Q: What does hybrid DFT (HSE06) give for In₂Ga₃As₃S₃ (space group Pmm2, no. 25)?
A: The theoretical least direct gap is 1.63 eV, the theoretical band gap with spin-orbit coupling is 1.60 eV, the density is 4.55 g/cm³ and the energy above competing phases is 27 meV/atom.

Q: What does DFT (r2SCAN) give for chalcopyrite ZnSnAs2 (space group I-42d) (no spin)?
A: The theoretical least direct gap is 0.31 eV.
In the lab, ZnSnAs2 (I-42d) shows a band gap of 0.7 eV.

Task: estimate the hybrid DFT (HSE06) result for Sr₂Pt(OH)₈ (space group P2₁/c, no. 14).
Answer: theoretical least direct gap 4.72 eV, theoretical band gap with spin-orbit coupling 4.67 eV, density 4.59 g/cm³ and energy above competing phases -10 meV/atom

Task: estimate the hybrid DFT (HSE06) result for HgCdO₂ (space group C2/m, no. 12).
Answer: theoretical least direct gap 1.99 eV

Task: estimate the hybrid DFT (HSE06) result for weberite-type Gd₃NbO₇ (space group Cmcm, no. 63).
Answer: theoretical least direct gap 4.55 eV and theoretical band gap with spin-orbit coupling 4.28 eV

Q: What does DFT (r2SCAN) give for Bi₂MgSnO₆ (space group R3, no. 146)?
A: The theoretical least direct gap is 3.78 eV.

Q: What does hybrid DFT (HSE06) give for PbBiVO₅ (space group P1̄, no. 2)?
A: The theoretical least direct gap is 4.06 eV and the theoretical band gap with spin-orbit coupling is 3.82 eV.

Task: estimate the hybrid DFT (HSE06) result for TaNbO2N2 (space group C2/m).
Answer: theoretical least direct gap 3.14 eV

Q: What does hybrid DFT (HSE06) give for CuPaF6 (space group R-3)?
A: The theoretical least direct gap is 1.59 eV and the theoretical band gap with spin-orbit coupling is 1.45 eV.

Task: estimate the hybrid DFT (HSE06) result for BiCuTe2 (space group P3m1).
Answer: theoretical least direct gap 1.06 eV and theoretical band gap with spin-orbit coupling 0.00 eV

Task: estimate the hybrid DFT (HSE06) result for LaZrSbO₆ (space group P312, no. 149).
Answer: theoretical least direct gap 5.10 eV

Task: estimate the HSE06+D3 result for Sn₂P₂S₆ (space group R3̄, no. 148) (without spin polarization).
Answer: theoretical least direct gap 2.26 eV and density 3.56 g/cm³
As measured, Sn2P2S6 (monoclinic, second modification) has a density of 3.6 g/cm³.